First-principles data

Within DFT (PBEsol), BaZnIn4 in Cmcm is found to have a formation energy per atom of -0.3 eV/atom.
ZrNb2Al4 in I4/mmm was studied in PBEsol+DMFT, where its maximum PM-phase persistent d-shell moment equals 0.085 μB, its largest instantaneous d-shell moment m_inst equals 1.750 μB and its mass enhancement m*/m equals 1.060.
Within HSE12s, Ir8Pt in I4/mmm is found to have an electronic DOS in a window of about ±0.2 eV centered on the Fermi energy of 0.792 states/eV per atom.
a WInO4(001) slab in P21/c (10.6 Å film) was studied in hybrid DFT (HSE06), where its ionization potential equals 6.5 eV.
a Co5NiAl6(100) slab in P2/m (12.0 Å film) was studied in r²SCAN+rVV10, where its electronic DOS in a window of about ±0.2 eV centered on the Fermi energy equals 0.473 states/eV per atom.
A neutral vacancy on the Br sublattice (site 1 of 3) in K2CuBr3 in Pnma (48-atom cell) was studied in DFT (r2SCAN), where its average outward relaxation of the first-neighbor shell around the defect equals -0.387 angstrom and its largest displacement of a host atom equals 0.387 angstrom.
N replacing O in Zr3Al2O in P4132 (1 in 4) was studied in MACE-MPA-0 (machine-learned potential), where its ΔE_sub equals 1.9 eV.
Within DFT (LDA), an ordered AlP0.2Sb0.8(100) slab in I-4 (14.2 Å film) (remark: doubtful: it includes the strain energy of another functional's geometry) is found to have a surface formation energy of 1.1 J/m².
A neutral vacancy on the Pt sublattice in Ca3Pt2Rh2Ge4 in Immm (33-atom cell) was studied in DFT (PBEsol), where its electronic DOS in a window of about ±0.4 eV centered on the Fermi energy equals 0.422 states/eV per atom.
a Mo3Ge2Si4(101) slab in I4/mmm (9.6 Å film) was studied in BEEF-vdW, where its workfunction equals 4.9 eV.
Within PBEsol+DMFT, a FePt4(10-11) slab in R-3m (4.7 Å film) is found to have a calculated VBM–CBM gap of 0.0 eV.
VRh2Ga in P4/mmm was studied in r²SCAN-L, where its electronic DOS in a window of about ±0.2 eV centered on the Fermi energy equals 0.667 states/eV per atom and its Fermi velocity averaged over the Fermi surface equals 4.445 10⁵ m/s.
Within hybrid DFT (HSE06), an In2GeSTe2(100) slab in I4mm (8.4 Å film) is found to have a calculated E_g^dir of 0.769 eV.
The (101) surface of W4Rh5Zn in P4/mmm (5.4 Å film) was studied in HSEsol, where its workfunction equals 4.3 eV.
Within DFT (PBEsol), the (10-10) surface of GaAl2As3 in P63mc (10.4 Å film) is found to have an electron affinity of 4.0 eV.
Within DFT (LDA), HfMo2O8 in P-3m1 (remark: doubtful: it includes the strain energy of another functional's geometry) is found to have a formation energy per atom of -2.7 eV/atom.
Within TM, an ordered Sn0.5Ge0.5O2(100) slab in I41md (9.8 Å film) is found to have a calculated VBM–CBM gap of 1.2 eV.
Within DFT (r2SCAN), ZrTa3W8 in P3m1 is found to have a formation energy per atom of 0.0 eV/atom.
Within DFT (PBEsol), N replacing B in CaPt3B in P-6m2 (1 in 6) is found to have a ΔE_sub of 4.4 eV.
Within DFT (r2SCAN), ScZrInGa in P4mm (remark: doubtful) is found to have a Fermi velocity averaged over the Fermi surface of 2.704 10⁵ m/s.
Within DFT (r2SCAN), Co substituting for Rh in Ir2RhGa4 in I4/mmm (1 in 4) is found to have an electronic DOS in a window of about ±0.4 eV centered on the Fermi energy of 0.410 states/eV per atom.
A neutral Y-on-Sc antisite defect in YScRhPt in P4mm (32-atom cell) was studied in DFT (PBEsol), where its electronic DOS in a window of about ±0.4 eV centered on the Fermi energy equals 0.557 states/eV per atom.
Within DFT (PBEsol), a NaIO3(100) slab in Pnma (6.4 Å film) is found to have a surface formation energy of 0.3 J/m².
Within SCAN, Rh2Al5 in P63/mmc (remark: doubtful: it includes the strain energy of another functional's geometry) is found to have a formation energy per atom of -0.9 eV/atom.